DFT results

LDA gives monoclinic ordered Sn0.3Ge0.4Si0.3 in No. 8 (-3% biaxial strain in the (001) plane) a density of states within about 0.2 eV of the Fermi level of 0.105 states/eV per atom, an energy relative to the unstrained cell of 18.78 meV/atom and a mean in-plane stress, positive in tension of -3.988 GPa.
vdW-DF-cx predicts that LaPbAlNbO6 in F-43m (+2% biaxial strain in the (111) plane, other dimensions held) has a density of states within about 0.2 eV of the Fermi level of 0.516 states/eV per atom.
PBEsol gives Ta3C2 in P63/mmc (remark: doubtful: the k-mesh, or the interpolation on it, may be too coarse) a density of states within about 0.2 eV of the Fermi level of 0.573 states/eV per atom.
LAK predicts that orthorhombic CoPdSbAs in No. 25 (-1.2% biaxial strain in the (001) plane) has a density of states within about 0.2 eV of the Fermi level of 0.517 states/eV per atom.
PBEsol gives rhombohedral ordered Hf0.5Zr0.5C in No. 166 (+4.5% shear strain between [1-100] and [0001]) a density of states within about 0.2 eV of the Fermi level of 0.144 states/eV per atom, an energy relative to the unstrained cell of 15.67 meV/atom and a shear stress of 9.006 GPa.
PBE+D3(BJ) gives trigonal ordered VS1.5Te0.5 in No. 156 a density of states within about 0.2 eV of the Fermi level of 0.607 states/eV per atom, a spin polarisation near the Fermi level of -46.09 % and a largest spin moment on one atom of 0.766 μB.
PBE predicts that delta-Ni2Al3 in No. 164 has a density of states within about 0.2 eV of the Fermi level of 0.270 states/eV per atom.
vdW-DF-cx gives CaBSnN in P4/nmm a density of states within about 0.2 eV of the Fermi level of 0.232 states/eV per atom.
revPBE gives orthorhombic WMoIrPt in No. 25 (+2% uniaxial strain along [001]) a density of states within about 0.2 eV of the Fermi level of 0.515 states/eV per atom and a mean Fermi velocity of 5.278 10⁵ m/s.
MS2 gives a nanosheet of ReSSe a density of states within about 0.2 eV of the Fermi level of 0.619 states/eV per atom.
PBE gives orthorhombic Fe4Co3Pt in No. 65 a density of states within about 0.2 eV of the Fermi level of 0.968 states/eV per atom, a spin polarisation near the Fermi level of -68.96 % and a largest spin moment on one atom of 2.826 μB.
PBE predicts that hexagonal VW4N5 in No. 187 (-1.5% biaxial strain in the (0001) plane) has a density of states within about 0.2 eV of the Fermi level of 0.452 states/eV per atom, an energy relative to the unstrained cell of 9.820 meV/atom and a mean in-plane stress, positive in tension of -10.67 GPa.
PBEsol predicts that rhombohedral LaNi2Si in No. 166 has a density of states within about 0.2 eV of the Fermi level of 0.715 states/eV per atom and a mean Fermi velocity of 4.206 10⁵ m/s.
revTPSS predicts that hexagonal CuHg4P3 in No. 187 (at 1 GPa) has a density of states within about 0.2 eV of the Fermi level of 0.347 states/eV per atom.
optB86b-vdW predicts that hexagonal Ti3Co3GeSi2 in No. 189 (-1.6% biaxial strain in the (0001) plane) has a density of states within about 0.2 eV of the Fermi level of 0.717 states/eV per atom.
PBE gives rhombohedral Hf4ZrCN4 in No. 160 (+2% biaxial strain in the (0001) plane, other dimensions held) a density of states within about 0.2 eV of the Fermi level of 0.321 states/eV per atom and a mean in-plane stress, positive in tension of 11.14 GPa.